First-principles data

| Crystal | Symmetry | System | Method | Lattice constant a [Å] | Lattice constant b [Å] | Lattice constant c [Å] | Mean distance from the doped site to its 4 nearest neighbours [Å] | Change in volume per atom [%] |
|---|---|---|---|---|---|---|---|---|
| K₃GeSe₃ | C2/m, no. 12 | Ge-site Pb (PbGe), substituted fraction x = 1/4 | r2SCAN | 9.147 | 13.03 | 8.593 | 2.661 | 2.941 |